Compound & Theory & Remark & Result \\
\hline
amorphous H37B36Si27 at 2.069 g/cm³ & r²SCAN+rVV10 & a learned potential made the glass & harmonic heat capacity (500 K) 1.42 J/(g K); harmonic heat capacity (600 K) 1.54 J/(g K) \\
Fe$_{0.6}$Co$_{0.24}$P$_{0.16}$ glass & r2SCAN & a learned potential made the glass & harmonic heat capacity (500 K) 0.457 J/(g K); harmonic heat capacity (600 K) 0.462 J/(g K) \\
Si$_{0.12}$Te$_{0.88}$ glass & r²SCAN+rVV10 & a learned potential made the glass & harmonic heat capacity (500 K) 0.212 J/(g K); harmonic heat capacity (600 K) 0.213 J/(g K) \\
zirconium oxynitride glass (N/(N+O) = 0.5) & r²SCAN+rVV10 & a learned potential made the glass & harmonic heat capacity (100 K) 0.166 J/(g K); harmonic heat capacity (150 K) 0.260 J/(g K); harmonic heat capacity (200 K) 0.334 J/(g K); harmonic heat capacity (250 K) 0.387 J/(g K); harmonic heat capacity (300 K) 0.426 J/(g K); harmonic heat capacity (400 K) 0.476 J/(g K) \\
amorphous Ti42Ta40Si11Ba7 oxide & r²SCAN+rVV10 & a learned potential made the glass & harmonic heat capacity (100 K) 0.164 J/(g K); harmonic heat capacity (150 K) 0.248 J/(g K); harmonic heat capacity (200 K) 0.315 J/(g K); harmonic heat capacity (250 K) 0.367 J/(g K); harmonic heat capacity (300 K) 0.406 J/(g K); harmonic heat capacity (400 K) 0.458 J/(g K) \\
amorphous C55B35Si10 at 2.907 g/cm³ & r²SCAN+rVV10 & a learned potential made the glass & harmonic heat capacity (500 K) 1.31 J/(g K); harmonic heat capacity (600 K) 1.44 J/(g K) \\
Co$_{0.82}$Zr$_{0.07}$B$_{0.06}$P$_{0.05}$ glass & r2SCAN & a learned potential made the glass; some cells are partly ordered & harmonic heat capacity (100 K) 0.230 J/(g K); harmonic heat capacity (150 K) 0.311 J/(g K); harmonic heat capacity (200 K) 0.355 J/(g K); harmonic heat capacity (250 K) 0.380 J/(g K); harmonic heat capacity (300 K) 0.396 J/(g K); harmonic heat capacity (400 K) 0.413 J/(g K) \\
Ge$_{0.15}$Sb$_{0.34}$Se$_{0.51}$ glass & r²SCAN+rVV10 & a learned potential made the glass & harmonic heat capacity (500 K) 0.266 J/(g K); harmonic heat capacity (600 K) 0.267 J/(g K) \\
Sn$_{0.69}$Zn$_{0.31}$O$_{1.69}$ glass & r²SCAN+rVV10 & a learned potential made the glass & harmonic heat capacity (100 K) 0.172 J/(g K); harmonic heat capacity (150 K) 0.253 J/(g K); harmonic heat capacity (200 K) 0.316 J/(g K); harmonic heat capacity (250 K) 0.363 J/(g K); harmonic heat capacity (300 K) 0.397 J/(g K); harmonic heat capacity (400 K) 0.441 J/(g K) \\
amorphous Ta62Ba15Zr13Ge10 oxide & r²SCAN+rVV10 & a learned potential made the glass & harmonic heat capacity (100 K) 0.142 J/(g K); harmonic heat capacity (150 K) 0.204 J/(g K); harmonic heat capacity (200 K) 0.252 J/(g K); harmonic heat capacity (250 K) 0.288 J/(g K); harmonic heat capacity (300 K) 0.316 J/(g K); harmonic heat capacity (400 K) 0.352 J/(g K) \\
Si-H glass (22 at.% H, balance Si, 2.140 g/cm3) & r²SCAN+rVV10 & a learned potential made the glass & harmonic heat capacity (500 K) 0.943 J/(g K); harmonic heat capacity (600 K) 0.980 J/(g K) \\
amorphous B45Si32P23 oxide & r²SCAN+rVV10 & a learned potential made the glass; the cells have voids & harmonic heat capacity (100 K) 0.282 J/(g K); harmonic heat capacity (150 K) 0.431 J/(g K); harmonic heat capacity (200 K) 0.563 J/(g K); harmonic heat capacity (250 K) 0.677 J/(g K); harmonic heat capacity (300 K) 0.776 J/(g K); harmonic heat capacity (400 K) 0.934 J/(g K) \\
Si–B–N glass (24 at.% Si, 55 at.% B and 21 at.% N, 2.446 g/cm3) & r²SCAN+rVV10 & a learned potential made the glass; the alloy has partly unmixed & harmonic heat capacity (500 K) 1.23 J/(g K); harmonic heat capacity (600 K) 1.32 J/(g K) \\
silicon strontium oxynitride glass (Sr/(Si+Sr) = 0.05, N/(N+O) = 0.93) & r²SCAN+rVV10 & a learned potential made the glass & harmonic heat capacity (500 K) 0.903 J/(g K); harmonic heat capacity (600 K) 0.969 J/(g K) \\
amorphous Si41B23Ca19Al17 oxide & r²SCAN+rVV10 & a learned potential made the glass & harmonic heat capacity (500 K) 0.992 J/(g K); harmonic heat capacity (600 K) 1.05 J/(g K) \\
Zr$_{0.67}$Ni$_{0.26}$Al$_{0.07}$ glass & r2SCAN & a learned potential made the glass & harmonic heat capacity (500 K) 0.313 J/(g K); harmonic heat capacity (600 K) 0.315 J/(g K) \\